First-principles data

Zn2Pb3S5 in R3m, no. 160 / r2SCAN+rVV10 / mean electron mass 0.44 m_e
HfTi2Cu4Si4 in Imm2, +0.5% biaxial strain in the (010) plane / DFT-r2SCAN / theoretical band gap 0.0 eV
Zr4N2O5 in I4cm, -1% biaxial strain in the (110) plane / DFT-PBEsol / energy relative to the unstrained cell 2.947 meV/atom / mean in-plane stress, positive in tension -4.029 GPa
InAg7 in Fmmm, no. 69 / DFT-HSE06 / bulk modulus 87 GPa
Al2CuRhFe2Ti2 in P-4m2, no. 115 / DFT-PBEsol (remark: doubtful) / density of states within about 0.2 eV of the Fermi level 0.409 states/eV per atom
PtSnTiS6 in R3, no. 146, ε_biax = +2% in the (0001) plane, all other strains zero / HSE06+D3 / mean electron mass 1.18 m_e
MAX-phase GaTi2C / MS-PBEl / density of states within about 0.2 eV of the Fermi level 0.336 states/eV per atom
SnPt5Sb in P4/mmm, no. 123, P = 6 GPa / DFT-HSE06 / theoretical band gap 0.0 eV
CoFe3Gd4Si4 in I-42m, no. 121 / PET-OMat-S (machine-learned potential) / lowest optical phonon at the zone centre (negative if imaginary) 82.29 cm⁻¹
Sc2TeS in R3m, no. 160, ε_biax = +2% in the (10-10) plane, all other strains zero / DFT-PBEsol / energy relative to the unstrained cell 10.42 meV/atom / mean in-plane stress, positive in tension 4.032 GPa
calcite-type InBO3, -2% [1-100] uniaxial strain / DFT-r2SCAN / hole mass (harmonic mean over directions) 1.450 m_e / energy relative to the unstrained cell 3.265 meV/atom / uniaxial stress, positive in tension -4.762 GPa
SnSi8C in R3m, no. 160, -2.4% [11-20] uniaxial strain / DFT-r2SCAN / density of states within about 0.2 eV of the Fermi level 0.109 states/eV per atom / energy relative to the unstrained cell 4.245 meV/atom / uniaxial stress, positive in tension -3.122 GPa
SnTiZrS6 in R-3, no. 148, ordering with R-3 symmetry, 100% of pairs unlike / DFT (LDA) / hole mass (harmonic mean over directions) 0.753 m_e
Zn2Gd in Fd-3m, +2% uniaxial strain along [110] / DFT-r2SCAN / density of states within about 0.2 eV of the Fermi level 0.510 states/eV per atom / largest spin moment on one atom 6.897 μB
Hg3MnSe4 in P-43m, no. 215, NSP calculation / WC (remark: doubtful: it includes the strain energy of another functional's geometry) / energy relative to the ferromagnetic start 1822 meV per Mn atom
C13H12N2O2 in P-1, no. 2, +0.8% (001) biaxial strain / rVV10 (remark: doubtful) / hole mass (harmonic mean over directions) 4.282 m_e
V5Hf4 in I4/mmm, no. 139 / r2SCAN+D3(BJ) / density of states within about 0.2 eV of the Fermi level 1.105 states/eV per atom / spin polarisation near the Fermi level -34.92 % / largest spin moment on one atom 2.007 μB
orthorhombic perovskite MoSrO3 in Imma, no. 74, +0.8% (001) biaxial strain / DFT-HSE06 / density of states within about 0.4 eV of the Fermi level 0.308 states/eV per atom / energy relative to the unstrained cell 1.489 meV/atom / mean in-plane stress, positive in tension 2.429 GPa
HgMnCl2 in C2/m, no. 12 / DFT-HSE06 / largest spin moment on one atom 4.546 μB
SnCa2SiP4 in I-4, no. 82, at the lattice parameters of Cd2SnSiP4 / DFT-PBEsol (remark: doubtful) / mean electron mass 0.65 m_e
Fe5Pb in P-3m1, no spin / WC (remark: doubtful: it includes the strain energy of another functional's geometry) / energy relative to the ferromagnetic start 354.3 meV per Fe atom
Mo5MgTe8 in F-43m, no. 216 / vdW-DF3-opt1 / bulk modulus 87 GPa
Sc4ZnAs4S in R3m, no. 160 / DFT-HSE06 / density 3.570 g/cm³ / mean distance to the nearest neighbour 2.545 Å / lattice constant a 4.213 Å / lattice constant c 52.37 Å / mean distance from the Sc site to its 4 nearest neighbours 2.613 Å
Ga3Y in Pm-3m, no. 221, -1% (001) biaxial strain / PET-MAD-S 1.6 (machine-learned potential) / lowest optical phonon at the zone centre (negative if imaginary) 50.97 cm⁻¹
nevskite (BiSe) in P-3m1, +0.75% uniaxial strain along [1-100] / r2SCAN+D3(BJ) / energy relative to the unstrained cell 0.139 meV/atom / uniaxial stress, positive in tension 0.342 GPa
NaGaTe2 in P-4m2 / DFT-PBEsol / onset of strong absorption (10 per μm) 2.285 eV / reflectance at 589 nm 27.67 % / refractive index at 589 nm 3.198 / extinction coefficient at 589 nm 0.253 / refractive index at 193 nm 1.428 / extinction coefficient at 193 nm 2.139
IrMoTaMn in F-43m, no. 216 / r2SCAN+SOC (remark: doubtful) / net moment 0.8 μB/atom
BaCaTi2O6 in Pmm2, -1.2% biaxial strain in the (100) plane / DFT-HSE06 / volume 12 Å³/atom
Hf3Pb4O10 in I4/mmm, no. 139 / DFT-HSE06 / theoretical band gap 3.2 eV
Pt2TiS2Se4 in P3m1, no. 156 / r2SCAN+rVV10 / density of states within about 0.2 eV of the Fermi level 0.223 states/eV per atom
Ag3Ti in P4/nmm, no. 129 / PET-MAD-S 1.6 (machine-learned potential) / energy of formation 0.0 eV/atom
Ga3Sc2YN6 in Cm, no. 8, at the lattice parameters of YSc2In3N6 / DFT-r2SCAN (remark: doubtful: a control may not isolate what it is meant to, or may not be quite as described) / theoretical band gap 1.4 eV